Calculated properties

marcasite ruthenium diphosphide by RPBE -> E_form -0.57 eV per atom
orthorhombic iron disilicide by HSE06+D3 -> E_form -0.24 eV per atom; vs measured: formation enthalpy -18.6 kcal/mol (298 K)
A15 trimolybdenum silicide by r2SCAN -> E_form -0.33 eV per atom; vs measured: formation enthalpy -116.4 kJ/mol (cubic)
monoclinic Gd(NO₃)(OH)₂ (P2₁, no. 4) by r²SCANh -> E_form -1.60 eV per atom